DFT results

Calculations on Au3CuIn [Pmmn] with vdW-DF-cx yield a N(E) within ~0.2 eV of EF of 0.361 states/eV per atom.

Calculations on the La3Ni2Ge2(100) surface [Immm] (6.4 Å thick) with HSE06 yield a N(E) within ~0.2 eV of EF of 0.546 states/eV per atom.

Calculations on CeHg [Pm-3m] with r2SCAN yield a N(E) within ~0.2 eV of EF of 4.690 states/eV per atom, a ⟨vF⟩ of 1.003 10⁵ m/s, a spin polarization around the Fermi energy of 84.60 % and a maximum spin magnetic moment on a single atom of 0.929 Bohr magnetons.

Calculations on the MgRh2Si(110) surface [Fm-3m] (4.2 Å thick) with r2SCAN (remark: doubtful) yield a N(E) within ~0.2 eV of EF of 0.454 states/eV per atom.

With PBEsol, we obtain for the Ti4Ru(10-10) surface [R-3m] (6.4 Å thick) a N(E) within ~0.2 eV of EF of 1.438 states/eV per atom.

With vdW-DF-cx, we obtain for the Ag2Cu5(0001) surface [R-3m] (14.8 Å thick) a N(E) within ~0.2 eV of EF of 0.294 states/eV per atom.

With r2SCAN+rVV10, we obtain for NbVMo3 [Cmcm] a N(E) within ~0.2 eV of EF of 0.530 states/eV per atom.

With HSE06, we obtain for CoPtNiSi3 [R3m] a N(E) within ~0.2 eV of EF of 0.368 states/eV per atom.

With HISS, we obtain for the SrAgIn(10-10) surface [P-62m] (6.7 Å thick) (remark: doubtful) a N(E) within ~0.2 eV of EF of 0.427 states/eV per atom.

With PBEsol, we obtain for a (11-20)-oriented film of SrAgCu (thickness ≈ 11 Å) (remark: doubtful) a N(E) within ~0.2 eV of EF of 0.406 states/eV per atom.

With vdW-DF3-opt1, we obtain for Pt3Cu4Al [R3m] a N(E) within ~0.2 eV of EF of 0.506 states/eV per atom.

With PBEsol, we obtain for the (100) surface of SrAuZn3 [I4mm] (6.4 Å film) (remark: doubtful) a N(E) within ~0.2 eV of EF of 0.544 states/eV per atom.